Relaxed structures from a DFT study of the reaction O-H* + Si2H6 → O-SiH3* + SiH4 (first ligand exchange) on hydroxylated monoclinic HfO2(-111), with 2.3 terminal OH and 2.3 bridging OH per nm²

They can include metastable forms, forms that only their symmetry keeps from distorting, and reference structures, such as a clean host or a free molecule. Many lattices were held, and may come from another functional. Learned potentials proposed many of the starting structures, and made any amorphous part.

A slab (18 H, 36 Hf, 78 O and 2 Si atoms), relaxed in r2SCAN+rVV10 with the first 45 atoms held:
134
Lattice="11.8704 0 0 -4.9449 11.0328 0 0 0 27.5" pbc="T T F"
H 5.751 0.775 6.004
H 0.148 4.439 6
H 6.411 8.122 6.001
O 6.536 0.742 6.556
O 0.933 4.409 6.553
O 7.196 8.091 6.554
H 7.313 2.317 6.789
H 1.708 5.995 6.787
H -3.897 9.674 6.787
O 7.827 3.063 7.194
O 2.221 6.74 7.193
O -3.384 10.418 7.194
O 10.59 0.437 7.717
O 4.985 4.115 7.717
O -0.62 7.793 7.717
O 4.18 0.523 7.891
O -1.425 4.201 7.891
O 4.84 7.878 7.891
O 1.743 1.992 8.309
Hf 9.5 2.307 8.263
O 8.008 5.67 8.308
Hf 3.895 5.984 8.263
O 2.403 9.348 8.307
Hf -1.71 9.662 8.263
Hf 6.26 0.164 8.485
O 8.253 0.694 8.528
Hf 3.756 2.563 8.468
Hf 0.655 3.841 8.484
O 2.648 4.372 8.528
Hf -1.849 6.241 8.467
Hf 6.92 7.519 8.484
O -2.957 8.05 8.527
Hf 4.416 9.918 8.467
Hf 0.508 0.409 8.787
Hf 6.774 4.087 8.787
Hf 1.168 7.764 8.787
O 5.817 2.116 9.188
O 0.213 5.793 9.187
O 6.478 9.47 9.187
O -0.556 2.245 9.378
O 5.71 5.923 9.378
O 0.104 9.6 9.378
O 8.502 3.201 9.728
O 2.897 6.879 9.728
O -2.708 10.556 9.728
O 3.703 2.772 10.435
O -1.903 6.462 10.436
O 4.362 10.128 10.433
O 6.615 0.148 10.785
O 1.01 3.833 10.781
O 7.274 7.505 10.783
O 0.206 0.299 10.941
O 6.475 3.979 10.939
O 0.866 7.654 10.938
Hf 5.493 1.977 11.292
Hf -0.118 5.662 11.292
Hf 6.153 9.333 11.295
Hf -0.264 2.282 11.538
Hf 5.996 5.964 11.548
Hf 0.391 9.636 11.543
O 4.224 0.414 11.61
O -1.385 4.093 11.59
O 4.881 7.765 11.595
O 9.632 1.679 11.696
Hf 8.513 3.494 11.744
O 4.023 5.363 11.687
O -1.584 9.04 11.683
Hf 2.907 7.172 11.753
Hf -2.702 10.845 11.755
Hf 8.365 0.11 11.987
Hf 2.755 3.8 11.981
Hf -2.856 7.484 11.998
O 1.778 1.799 12.345
O 8.038 5.482 12.341
O 2.424 9.146 12.354
O 7.239 1.951 12.502
O 1.63 5.631 12.507
O -3.976 9.302 12.5
O 4.555 3.01 12.839
O -1.068 6.678 12.85
O 5.186 10.305 12.852
O -0.253 2.599 13.554
O 6.01 6.269 13.582
O 0.382 9.903 13.574
O 8.801 3.541 13.902
O 3.215 7.197 13.927
O -2.393 10.881 13.925
O 2.442 3.669 14.079
O -3.189 7.347 14.118
O 3.082 11.019 14.081
Hf 1.475 1.696 14.489
Hf 7.761 5.364 14.472
Hf 2.123 9.042 14.503
O 5.596 1.396 14.74
O 0.215 0.13 14.822
Hf 7.593 1.935 14.785
Hf 4.497 3.209 14.801
O 0.003 5.08 14.76
Hf 1.992 5.608 14.805
Hf -1.108 6.89 14.814
Hf -3.609 9.323 14.85
Hf 5.142 10.58 14.822
O 6.28 8.747 14.885
Hf -1.253 3.479 15.025
O 6.517 3.773 15.009
O 0.912 7.45 14.998
Hf -0.598 10.827 15.042
Hf 4.995 7.16 15.065
O 9.66 1.59 15.368
O 4.072 5.244 15.428
O -1.527 8.899 15.39
O 3.267 1.671 15.565
O -2.335 5.325 15.566
O 3.898 9.028 15.554
O 0.413 2.701 16.089
O 6.694 6.294 16.092
O 1.082 10.075 16.097
H 0.933 3.447 16.496
H 1.602 10.832 16.486
O 7.319 1.34 16.72
O 1.711 5.002 16.732
H 6.494 5.632 16.763
O -3.747 9.426 16.851
H 5.888 10.74 16.927
H 8.117 1.266 17.252
H 2.513 4.955 17.261
H -2.96 9.165 17.337
H 4.674 7.335 17.466
Si 5.676 10.272 18.313
Si 5.428 7.972 18.597
H 6.693 7.23 18.782
H 4.395 10.898 18.751
H 6.771 10.815 19.145
H 4.556 7.744 19.779

A slab (18 H, 36 Hf, 78 O and 2 Si atoms), relaxed in r2SCAN+rVV10 with the first 45 atoms held:
134
Lattice="11.8704 0 0 -4.9449 11.0328 0 0 0 27.5" pbc="T T F"
H 5.751 0.775 6.004
H 0.148 4.439 6
H 6.411 8.122 6.001
O 6.536 0.742 6.556
O 0.933 4.409 6.553
O 7.196 8.091 6.554
H 7.313 2.317 6.789
H 1.708 5.995 6.787
H -3.897 9.674 6.787
O 7.827 3.063 7.194
O 2.221 6.74 7.193
O -3.384 10.418 7.194
O 10.59 0.437 7.717
O 4.985 4.115 7.717
O -0.62 7.793 7.717
O 4.18 0.523 7.891
O -1.425 4.201 7.891
O 4.84 7.878 7.891
O 1.743 1.992 8.309
Hf 9.5 2.307 8.263
O 8.008 5.67 8.308
Hf 3.895 5.984 8.263
O 2.403 9.348 8.307
Hf -1.71 9.662 8.263
Hf 6.26 0.164 8.485
O 8.253 0.694 8.528
Hf 3.756 2.563 8.468
Hf 0.655 3.841 8.484
O 2.648 4.372 8.528
Hf -1.849 6.241 8.467
Hf 6.92 7.519 8.484
O -2.957 8.05 8.527
Hf 4.416 9.918 8.467
Hf 0.508 0.409 8.787
Hf 6.774 4.087 8.787
Hf 1.168 7.764 8.787
O 5.817 2.116 9.188
O 0.213 5.793 9.187
O 6.478 9.47 9.187
O -0.556 2.245 9.378
O 5.71 5.923 9.378
O 0.104 9.6 9.378
O 8.502 3.201 9.728
O 2.897 6.879 9.728
O -2.708 10.556 9.728
O 3.7 2.769 10.433
O -1.903 6.448 10.434
O 4.358 10.115 10.437
O 6.615 0.147 10.786
O 1.006 3.831 10.78
O 7.269 7.517 10.798
O 0.208 0.293 10.941
O 6.471 3.979 10.941
O 0.863 7.653 10.938
Hf 5.497 1.981 11.29
Hf -0.111 5.655 11.294
Hf 6.138 9.34 11.305
Hf -0.268 2.278 11.54
Hf 0.391 9.635 11.543
O 4.225 0.414 11.599
O -1.38 4.09 11.608
Hf 5.991 5.964 11.572
O 4.88 7.767 11.621
O 9.627 1.679 11.671
Hf 8.511 3.487 11.741
O 4.02 5.364 11.685
O -1.592 9.038 11.674
Hf -2.691 10.862 11.741
Hf 2.905 7.172 11.756
Hf 8.366 0.113 11.995
Hf 2.754 3.797 11.981
Hf -2.847 7.465 11.978
O 1.769 1.802 12.338
O 8.041 5.474 12.33
O 2.418 9.147 12.356
O 7.238 1.95 12.5
O 1.632 5.631 12.502
O -3.967 9.306 12.533
O 4.549 3.007 12.834
O -1.066 6.68 12.845
O 5.205 10.349 12.856
O -0.277 2.544 13.565
O 6.004 6.225 13.608
O 0.36 9.895 13.574
O 8.794 3.529 13.901
O 3.197 7.201 13.942
O -2.398 10.896 13.894
O 2.413 3.65 14.07
O -3.198 7.322 14.091
O 3.074 11.022 14.078
Hf 1.468 1.694 14.496
Hf 7.745 5.338 14.459
Hf 2.105 9.043 14.502
O 5.59 1.386 14.731
O -0.01 5.072 14.727
Hf -3.614 9.305 14.7
Hf 7.584 1.925 14.799
Hf 4.487 3.207 14.797
Hf 1.987 5.599 14.801
Hf -1.118 6.884 14.811
O 6.261 8.729 14.777
O 0.253 0.081 14.912
Hf 5.134 10.59 14.855
Hf -1.26 3.476 15.026
O 6.515 3.762 15.03
O 0.886 7.448 14.994
Hf -0.61 10.832 15.046
Hf 4.962 7.18 15.108
O 9.655 1.589 15.379
O 4.064 5.205 15.353
O -1.612 8.927 15.368
O 3.888 9.05 15.526
O 3.259 1.662 15.559
O -2.34 5.324 15.558
O 0.411 2.712 16.079
O 6.753 6.321 16.114
O 1.056 10.066 16.092
H 0.931 3.448 16.502
H 1.58 10.812 16.5
O 7.312 1.304 16.719
O 1.699 5.018 16.721
H 6.567 5.705 16.834
H 7.5 7.852 16.776
O 7.878 8.764 16.852
H 5.638 10.515 17.029
H 4.349 7.002 17.128
H 8.1 1.235 17.267
H 2.461 5.026 17.309
H -4.083 10.933 17.561
Si 6.807 9.796 17.744
Si 5.111 7.923 18.119
H 3.934 8.548 18.789
H 5.57 6.817 19.027
H 6.687 9.837 19.241

A slab (18 H, 36 Hf, 78 O and 2 Si atoms), relaxed in r2SCAN+rVV10 with the first 45 atoms held:
134
Lattice="11.8704 0 0 -4.9449 11.0328 0 0 0 27.5" pbc="T T F"
H 5.751 0.775 6.004
H 0.148 4.439 6
H 6.411 8.122 6.001
O 6.536 0.742 6.556
O 0.933 4.409 6.553
O 7.196 8.091 6.554
H 7.313 2.317 6.789
H 1.708 5.995 6.787
H -3.897 9.674 6.787
O 7.827 3.063 7.194
O 2.221 6.74 7.193
O -3.384 10.418 7.194
O 10.59 0.437 7.717
O 4.985 4.115 7.717
O -0.62 7.793 7.717
O 4.18 0.523 7.891
O -1.425 4.201 7.891
O 4.84 7.878 7.891
O 1.743 1.992 8.309
Hf 9.5 2.307 8.263
O 8.008 5.67 8.308
Hf 3.895 5.984 8.263
O 2.403 9.348 8.307
Hf -1.71 9.662 8.263
Hf 6.26 0.164 8.485
O 8.253 0.694 8.528
Hf 3.756 2.563 8.468
Hf 0.655 3.841 8.484
O 2.648 4.372 8.528
Hf -1.849 6.241 8.467
Hf 6.92 7.519 8.484
O -2.957 8.05 8.527
Hf 4.416 9.918 8.467
Hf 0.508 0.409 8.787
Hf 6.774 4.087 8.787
Hf 1.168 7.764 8.787
O 5.817 2.116 9.188
O 0.213 5.793 9.187
O 6.478 9.47 9.187
O -0.556 2.245 9.378
O 5.71 5.923 9.378
O 0.104 9.6 9.378
O 8.502 3.201 9.728
O 2.897 6.879 9.728
O -2.708 10.556 9.728
O 3.697 2.769 10.433
O -1.902 6.439 10.434
O 4.357 10.105 10.438
O 6.61 0.148 10.783
O 1.005 3.831 10.782
O 7.268 7.517 10.801
O 0.206 0.289 10.936
O 6.471 3.981 10.943
O 0.863 7.652 10.937
Hf 5.494 1.985 11.29
Hf -0.108 5.653 11.296
Hf 6.139 9.335 11.296
Hf -0.27 2.275 11.54
Hf 0.388 9.631 11.541
O 4.224 0.414 11.601
O -1.374 4.087 11.627
Hf 5.992 5.961 11.595
O 4.883 7.769 11.645
O 9.622 1.678 11.657
Hf 8.511 3.488 11.744
O 4.019 5.366 11.687
O -1.598 9.038 11.673
Hf -2.691 10.865 11.735
Hf 2.907 7.173 11.76
Hf 8.357 0.121 11.985
Hf 2.753 3.797 11.984
Hf -2.845 7.454 11.975
O 1.761 1.799 12.333
O 8.058 5.47 12.332
O 2.415 9.152 12.353
O 7.234 1.955 12.492
O 1.637 5.632 12.504
O -3.974 9.308 12.537
O 4.543 3.005 12.832
O -1.059 6.686 12.841
O 5.222 10.371 12.849
O -0.3 2.484 13.575
O 6.017 6.191 13.619
O 0.35 9.88 13.572
O 8.788 3.514 13.909
O -2.415 10.9 13.886
O 3.17 7.223 13.958
O 8.016 0.002 14.055
O 2.387 3.627 14.066
O -3.191 7.316 14.086
Hf 1.465 1.692 14.5
Hf 7.731 5.334 14.472
Hf 2.095 9.046 14.504
O 5.588 1.377 14.716
O -0.017 5.053 14.692
Hf -3.611 9.296 14.67
Hf 7.577 1.919 14.805
Hf 4.481 3.206 14.797
Hf 1.985 5.593 14.803
Hf -1.117 6.87 14.808
O 6.263 8.746 14.81
Hf 5.147 10.592 14.819
O 0.277 0.066 15.045
Hf -1.264 3.466 15.028
O 0.874 7.442 15.012
Hf -0.614 10.833 15.039
O 6.511 3.757 15.055
Hf 4.928 7.207 15.138
O 4.051 5.183 15.269
O 9.651 1.571 15.412
O -1.633 8.937 15.378
O 3.89 9.112 15.505
O 3.255 1.649 15.567
O -2.33 5.314 15.561
O 0.407 2.708 16.085
O 6.816 6.398 16.125
O 1.04 10.068 16.092
H 0.93 3.462 16.488
H 1.566 10.814 16.501
O 7.29 1.287 16.721
O 1.675 4.955 16.7
H 7.44 7.856 16.765
H 6.581 5.82 16.863
O 7.894 8.747 16.862
H 8.074 1.221 17.274
H 2.377 5.016 17.358
H 5.878 10.301 17.411
Si 4.249 7.085 17.836
Si 7.227 9.882 17.896
H -3.716 11.028 17.851
H 2.801 7.303 18.158
H 4.542 5.743 18.468
H 4.945 8.038 18.768
H 7.111 9.31 19.25

A slab (18 H, 36 Hf, 78 O and 2 Si atoms), relaxed in r2SCAN+rVV10 with the first 45 atoms held:
134
Lattice="11.8704 0 0 -4.9449 11.0328 0 0 0 27.5" pbc="T T F"
H 5.751 0.775 6.004
H 0.148 4.439 6
H 6.411 8.122 6.001
O 6.536 0.742 6.556
O 0.933 4.409 6.553
O 7.196 8.091 6.554
H 7.313 2.317 6.789
H 1.708 5.995 6.787
H -3.897 9.674 6.787
O 7.827 3.063 7.194
O 2.221 6.74 7.193
O -3.384 10.418 7.194
O 10.59 0.437 7.717
O 4.985 4.115 7.717
O -0.62 7.793 7.717
O 4.18 0.523 7.891
O -1.425 4.201 7.891
O 4.84 7.878 7.891
O 1.743 1.992 8.309
Hf 9.5 2.307 8.263
O 8.008 5.67 8.308
Hf 3.895 5.984 8.263
O 2.403 9.348 8.307
Hf -1.71 9.662 8.263
Hf 6.26 0.164 8.485
O 8.253 0.694 8.528
Hf 3.756 2.563 8.468
Hf 0.655 3.841 8.484
O 2.648 4.372 8.528
Hf -1.849 6.241 8.467
Hf 6.92 7.519 8.484
O -2.957 8.05 8.527
Hf 4.416 9.918 8.467
Hf 0.508 0.409 8.787
Hf 6.774 4.087 8.787
Hf 1.168 7.764 8.787
O 5.817 2.116 9.188
O 0.213 5.793 9.187
O 6.478 9.47 9.187
O -0.556 2.245 9.378
O 5.71 5.923 9.378
O 0.104 9.6 9.378
O 8.502 3.201 9.728
O 2.897 6.879 9.728
O -2.708 10.556 9.728
O 3.697 2.773 10.431
O -1.902 6.441 10.436
O 4.361 10.107 10.439
O 6.61 0.146 10.781
O 1.004 3.833 10.781
O 7.271 7.519 10.803
O 0.206 0.286 10.94
O 6.469 3.982 10.943
O 0.863 7.653 10.937
Hf 5.492 1.986 11.289
Hf -0.11 5.655 11.297
Hf 6.144 9.332 11.293
Hf -0.269 2.276 11.539
Hf 0.387 9.632 11.538
O 4.22 0.415 11.596
O -1.375 4.085 11.625
Hf 5.992 5.964 11.596
O 4.882 7.771 11.636
O 9.625 1.672 11.659
Hf 8.511 3.485 11.741
O 4.02 5.368 11.692
O -1.601 9.04 11.677
Hf -2.694 10.865 11.739
Hf 2.907 7.174 11.76
Hf 8.355 0.117 11.982
Hf 2.751 3.799 11.982
Hf -2.841 7.454 11.985
O 1.761 1.804 12.33
O 8.055 5.468 12.33
O 2.417 9.152 12.351
O 7.233 1.952 12.485
O 1.636 5.634 12.504
O -3.98 9.303 12.555
O 4.539 3.008 12.83
O -1.056 6.684 12.845
O 5.225 10.353 12.858
O -0.3 2.484 13.574
O 6.022 6.22 13.621
O 0.358 9.893 13.565
O 8.788 3.502 13.899
O -2.419 10.912 13.884
O 3.171 7.226 13.963
O 8.018 0.004 14.053
O 2.387 3.635 14.066
O -3.175 7.316 14.093
Hf 1.463 1.695 14.501
Hf 7.729 5.325 14.46
Hf 2.094 9.051 14.5
O 5.592 1.39 14.704
O -0.022 5.055 14.691
Hf -3.617 9.298 14.691
Hf 7.579 1.92 14.798
Hf 4.478 3.215 14.794
Hf 1.985 5.599 14.801
Hf -1.113 6.856 14.823
Hf 5.153 10.594 14.817
O 6.282 8.753 14.908
Hf -1.267 3.459 15.028
O 6.508 3.758 15.034
O 0.871 7.449 15.006
Hf -0.611 10.856 15.024
O 0.274 0.074 15.051
Hf 4.924 7.212 15.159
O 4.049 5.19 15.28
O 9.653 1.567 15.414
O -1.611 8.982 15.369
O -2.344 5.287 15.549
O 3.889 9.115 15.506
O 3.258 1.66 15.565
O 0.409 2.718 16.083
O 6.797 6.334 16.128
O 1.037 10.079 16.088
H 0.926 3.47 16.493
H 1.562 10.823 16.499
O 7.282 1.308 16.717
O 1.656 4.991 16.702
H 7.536 7.616 16.673
O -3.699 8.406 16.765
H 6.526 5.767 16.864
H -1.37 7.188 17.214
H 8.057 1.256 17.284
H 2.33 5.115 17.378
Si -2.377 8.154 17.759
Si 4.408 7.069 17.888
H -1.745 9.44 18.09
H 2.996 6.925 18.379
H 5.08 5.842 18.471
H 4.959 8.181 18.733
H -2.921 7.497 18.969

A slab (18 H, 36 Hf, 78 O and 2 Si atoms), relaxed in r2SCAN+rVV10 with the first 45 atoms held:
134
Lattice="11.8704 0 0 -4.9449 11.0328 0 0 0 27.5" pbc="T T F"
H 5.751 0.775 6.004
H 0.148 4.439 6
H 6.411 8.122 6.001
O 6.536 0.742 6.556
O 0.933 4.409 6.553
O 7.196 8.091 6.554
H 7.313 2.317 6.789
H 1.708 5.995 6.787
H -3.897 9.674 6.787
O 7.827 3.063 7.194
O 2.221 6.74 7.193
O -3.384 10.418 7.194
O 10.59 0.437 7.717
O 4.985 4.115 7.717
O -0.62 7.793 7.717
O 4.18 0.523 7.891
O -1.425 4.201 7.891
O 4.84 7.878 7.891
O 1.743 1.992 8.309
Hf 9.5 2.307 8.263
O 8.008 5.67 8.308
Hf 3.895 5.984 8.263
O 2.403 9.348 8.307
Hf -1.71 9.662 8.263
Hf 6.26 0.164 8.485
O 8.253 0.694 8.528
Hf 3.756 2.563 8.468
Hf 0.655 3.841 8.484
O 2.648 4.372 8.528
Hf -1.849 6.241 8.467
Hf 6.92 7.519 8.484
O -2.957 8.05 8.527
Hf 4.416 9.918 8.467
Hf 0.508 0.409 8.787
Hf 6.774 4.087 8.787
Hf 1.168 7.764 8.787
O 5.817 2.116 9.188
O 0.213 5.793 9.187
O 6.478 9.47 9.187
O -0.556 2.245 9.378
O 5.71 5.923 9.378
O 0.104 9.6 9.378
O 8.502 3.201 9.728
O 2.897 6.879 9.728
O -2.708 10.556 9.728
O 3.698 2.771 10.433
O -1.905 6.449 10.438
O 4.364 10.12 10.435
O 6.612 0.149 10.779
O 1.003 3.833 10.783
O 7.276 7.51 10.792
O 0.207 0.294 10.94
O 6.47 3.979 10.938
O 0.864 7.652 10.939
Hf 5.49 1.981 11.29
Hf -0.118 5.66 11.3
Hf 6.153 9.332 11.293
Hf -0.269 2.28 11.54
Hf 0.39 9.635 11.538
O 4.22 0.415 11.602
O -1.382 4.089 11.617
Hf 5.996 5.96 11.553
O 4.884 7.77 11.612
O 9.625 1.679 11.672
Hf 8.509 3.492 11.749
O 4.019 5.364 11.68
O -1.589 9.04 11.687
Hf 2.907 7.173 11.753
Hf -2.699 10.855 11.75
Hf 8.359 0.116 11.98
Hf 2.751 3.798 11.981
Hf -2.844 7.466 11.999
O 1.765 1.804 12.341
O 8.03 5.472 12.35
O 2.43 9.149 12.346
O 7.235 1.948 12.493
O 1.631 5.631 12.508
O -3.976 9.301 12.527
O 4.543 3.01 12.833
O 5.216 10.355 12.847
O -1.064 6.672 12.861
O -0.282 2.528 13.574
O 5.983 6.231 13.586
O 0.401 9.926 13.556
O 8.797 3.509 13.905
O 3.198 7.214 13.932
O -2.426 10.912 13.907
O 2.415 3.655 14.076
O -3.19 7.324 14.099
O 3.087 11.022 14.069
Hf 1.465 1.694 14.504
Hf 7.728 5.351 14.495
Hf 2.114 9.048 14.495
O 5.596 1.403 14.714
Hf 7.587 1.929 14.787
Hf 4.489 3.216 14.796
O -0.01 5.071 14.758
Hf 1.982 5.609 14.794
Hf -1.121 6.879 14.843
O 6.254 8.754 14.813
Hf -3.619 9.293 14.772
Hf 5.151 10.579 14.809
O 0.247 0.091 15.021
Hf -1.268 3.466 15.035
O 6.503 3.769 14.993
O 0.897 7.454 14.998
Hf -0.601 10.85 15.017
Hf 4.992 7.149 15.072
O -1.531 8.954 15.275
O 9.659 1.57 15.408
O 4.057 5.23 15.37
O 3.266 1.67 15.566
O -2.356 5.299 15.551
O 3.904 9.054 15.555
O 0.415 2.718 16.095
O 6.702 6.363 16.092
O 1.061 10.083 16.082
H 0.931 3.471 16.493
H 7.216 7.1 16.494
H 1.58 10.836 16.483
O 7.293 1.323 16.713
O 1.726 5.014 16.728
O -3.699 8.648 16.733
H 2.538 4.925 17.237
H -1.522 7.278 17.249
H 8.082 1.288 17.262
H 4.444 7.05 17.322
Si -2.44 8.383 17.726
H 2.317 8.141 17.757
H -1.593 9.579 17.974
Si 3.691 7.95 18.258
H 4.438 9.215 18.406
H -2.958 7.89 19.029
H 3.685 7.206 19.54

A slab (18 H, 36 Hf, 78 O and 2 Si atoms), relaxed in r2SCAN+rVV10 with the first 45 atoms held:
134
Lattice="11.8704 0 0 -4.9449 11.0328 0 0 0 27.5" pbc="T T F"
H 5.751 0.775 6.004
H 0.148 4.439 6
H 6.411 8.122 6.001
O 6.536 0.742 6.556
O 0.933 4.409 6.553
O 7.196 8.091 6.554
H 7.313 2.317 6.789
H 1.708 5.995 6.787
H -3.897 9.674 6.787
O 7.827 3.063 7.194
O 2.221 6.74 7.193
O -3.384 10.418 7.194
O 10.59 0.437 7.717
O 4.985 4.115 7.717
O -0.62 7.793 7.717
O 4.18 0.523 7.891
O -1.425 4.201 7.891
O 4.84 7.878 7.891
O 1.743 1.992 8.309
Hf 9.5 2.307 8.263
O 8.008 5.67 8.308
Hf 3.895 5.984 8.263
O 2.403 9.348 8.307
Hf -1.71 9.662 8.263
Hf 6.26 0.164 8.485
O 8.253 0.694 8.528
Hf 3.756 2.563 8.468
Hf 0.655 3.841 8.484
O 2.648 4.372 8.528
Hf -1.849 6.241 8.467
Hf 6.92 7.519 8.484
O -2.957 8.05 8.527
Hf 4.416 9.918 8.467
Hf 0.508 0.409 8.787
Hf 6.774 4.087 8.787
Hf 1.168 7.764 8.787
O 5.817 2.115 9.188
O 0.213 5.793 9.187
O 6.478 9.47 9.187
O -0.555 2.245 9.378
O 5.71 5.923 9.378
O 0.105 9.6 9.378
O 8.502 3.201 9.728
O 2.897 6.879 9.728
O -2.708 10.556 9.728
O 3.701 2.769 10.435
O -1.906 6.444 10.435
O 4.36 10.122 10.434
O 6.612 0.152 10.783
O 1.005 3.83 10.786
O 7.273 7.505 10.784
O 0.206 0.299 10.939
O 6.471 3.976 10.937
O 0.867 7.653 10.938
Hf 5.491 1.98 11.293
Hf -0.117 5.658 11.297
Hf 6.152 9.334 11.292
Hf 5.996 5.957 11.54
Hf 0.392 9.634 11.541
O 4.225 0.414 11.613
Hf -0.269 2.281 11.551
O -1.382 4.09 11.616
O 4.884 7.768 11.613
O 9.624 1.683 11.678
O 4.017 5.361 11.674
O -1.585 9.039 11.679
Hf -2.7 10.852 11.75
Hf 8.513 3.494 11.753
Hf 2.905 7.172 11.752
Hf 8.36 0.118 11.983
Hf 2.753 3.796 11.984
Hf -2.847 7.472 11.987
O 1.768 1.801 12.346
O 2.429 9.152 12.348
O 8.029 5.473 12.351
O 7.237 1.951 12.505
O 1.628 5.626 12.511
O -3.973 9.306 12.502
O 4.548 3.009 12.842
O -1.059 6.678 12.847
O 5.207 10.362 12.838
O -0.281 2.538 13.585
O 5.977 6.209 13.573
O 0.387 9.902 13.569
O 8.803 3.528 13.928
O 3.198 7.205 13.916
O -2.411 10.887 13.912
O 2.425 3.661 14.082
O -3.185 7.339 14.079
O 3.083 11.011 14.079
Hf 1.468 1.684 14.498
Hf 7.721 5.363 14.497
Hf 2.129 9.043 14.5
O 5.597 1.399 14.738
O 6.251 8.745 14.734
Hf 7.591 1.929 14.795
Hf 4.491 3.214 14.806
O -0.023 5.073 14.774
Hf 1.976 5.608 14.794
Hf -1.121 6.902 14.824
Hf -3.623 9.287 14.789
Hf 5.152 10.564 14.803
O 0.24 0.091 14.996
O 6.503 3.773 15.003
Hf 4.999 7.149 15.034
O 0.903 7.455 14.965
Hf -0.602 10.832 15.027
Hf -1.267 3.467 15.066
O 9.663 1.553 15.388
O 4.043 5.25 15.407
O -1.554 8.941 15.386
O 3.267 1.663 15.563
O -2.369 5.357 15.559
O 3.921 9.016 15.57
O 0.457 2.7 16.079
O 6.677 6.394 16.092
O 1.072 10.069 16.093
H 0.96 3.451 16.49
H 7.197 7.152 16.482
H 1.59 10.819 16.493
O 7.314 1.342 16.728
O 1.687 5.038 16.744
O 7.968 8.674 16.717
H -0.492 6.921 17.054
H 8.119 1.281 17.251
H 2.496 4.995 17.265
H -3.111 8.643 17.264
H 10.246 3.444 17.361
H 8.248 4.669 17.986
Si 9.675 4.457 18.307
Si -0.952 6.435 18.381
H -1.841 7.498 18.923
H 0.245 6.325 19.243
H 9.785 3.786 19.631

A slab (18 H, 36 Hf, 78 O and 2 Si atoms), relaxed in r2SCAN+rVV10 with the first 45 atoms held:
134
Lattice="11.8704 0 0 -4.9449 11.0328 0 0 0 27.5" pbc="T T F"
H 5.751 0.775 6.004
H 0.148 4.439 6
H 6.411 8.122 6.001
O 6.536 0.742 6.556
O 0.933 4.409 6.553
O 7.196 8.091 6.554
H 7.313 2.317 6.789
H 1.708 5.995 6.787
H -3.897 9.674 6.787
O 7.827 3.063 7.194
O 2.221 6.74 7.193
O -3.384 10.418 7.194
O 10.59 0.437 7.717
O 4.985 4.115 7.717
O -0.62 7.793 7.717
O 4.18 0.523 7.891
O -1.425 4.201 7.891
O 4.84 7.878 7.891
O 1.743 1.992 8.309
Hf 9.5 2.307 8.263
O 8.008 5.67 8.308
Hf 3.895 5.984 8.263
O 2.403 9.348 8.307
Hf -1.71 9.662 8.263
Hf 6.26 0.164 8.485
O 8.253 0.694 8.528
Hf 3.756 2.563 8.468
Hf 0.655 3.841 8.484
O 2.648 4.372 8.528
Hf -1.849 6.241 8.467
Hf 6.92 7.519 8.484
O -2.957 8.05 8.527
Hf 4.416 9.918 8.467
Hf 0.508 0.409 8.787
Hf 6.774 4.087 8.787
Hf 1.168 7.764 8.787
O 5.817 2.115 9.188
O 0.213 5.793 9.187
O 6.478 9.47 9.187
O -0.555 2.245 9.378
O 5.71 5.923 9.378
O 0.105 9.6 9.378
O 8.502 3.201 9.728
O 2.897 6.879 9.728
O -2.708 10.556 9.728
O 3.7 2.767 10.435
O -1.904 6.446 10.435
O 4.359 10.121 10.435
O 6.612 0.15 10.784
O 1.007 3.829 10.783
O 7.27 7.507 10.785
O 0.206 0.297 10.939
O 6.471 3.977 10.939
O 0.866 7.653 10.937
Hf 5.492 1.979 11.293
Hf -0.114 5.658 11.293
Hf 6.148 9.336 11.297
Hf -0.268 2.279 11.541
Hf 0.39 9.634 11.54
O 4.224 0.413 11.614
O -1.38 4.092 11.613
Hf 5.996 5.958 11.551
O 4.884 7.768 11.617
O 9.625 1.684 11.678
Hf 8.511 3.496 11.75
O 4.019 5.361 11.677
O -1.589 9.039 11.674
Hf 2.907 7.172 11.753
Hf -2.7 10.849 11.752
Hf 8.364 0.117 11.987
Hf 2.754 3.795 11.983
Hf -2.853 7.473 11.984
O 1.769 1.796 12.348
O 8.034 5.478 12.346
O 2.423 9.15 12.351
O 7.237 1.951 12.503
O 1.632 5.629 12.505
O -3.977 9.303 12.511
O 4.547 3.007 12.838
O -1.057 6.687 12.842
O 5.206 10.356 12.847
O -0.274 2.545 13.57
O 5.984 6.214 13.585
O 0.371 9.886 13.573
O 8.799 3.531 13.912
O 3.198 7.205 13.928
O -2.408 10.882 13.916
O 2.422 3.655 14.078
O -3.181 7.338 14.082
O 3.08 11.016 14.079
Hf 1.468 1.687 14.5
Hf 7.733 5.36 14.499
Hf 2.115 9.04 14.497
O 5.591 1.39 14.732
O -0.009 5.076 14.738
Hf 7.586 1.932 14.79
Hf 4.491 3.208 14.802
Hf 1.985 5.606 14.794
Hf -1.115 6.891 14.806
O 6.241 8.75 14.774
Hf -3.629 9.285 14.794
Hf 5.143 10.579 14.825
O 0.242 0.099 14.965
Hf -1.262 3.476 15.027
O 6.505 3.768 14.996
O 0.898 7.45 15.004
Hf -0.606 10.826 15.034
Hf 4.998 7.143 15.066
O 9.655 1.585 15.388
O 4.057 5.23 15.388
O -1.562 8.927 15.407
O 3.26 1.661 15.57
O -2.338 5.34 15.564
O 3.895 9.034 15.559
O 0.412 2.712 16.093
O 6.722 6.377 16.079
O 1.071 10.072 16.093
H 0.93 3.463 16.492
H 7.225 7.128 16.49
H 1.59 10.83 16.483
O 7.304 1.32 16.718
O 1.71 5.015 16.727
O 7.954 8.714 16.744
H 5.786 10.576 17.048
H 2.516 4.952 17.248
H 8.094 1.289 17.266
H -3.107 8.67 17.262
H 4.638 7.116 17.351
H 2.633 8.326 17.971
Si 4.06 8.126 18.296
Si 5.288 10.113 18.37
H 9.325 0.148 18.869
H 6.463 10.026 19.265
H 4.171 7.451 19.617
